Computed values

Task: estimate the rev-vdW-DF2 result for TiSnS2Se2 (No. 156).
Answer: mass density 4.745 g/cm3, average nearest-neighbour interatomic distance 2.574 Å, lattice parameter a 3.611 Å, unit-cell parameter c 12.04 Å and average Ti-site bond length (6 nearest neighbors) 2.575 Å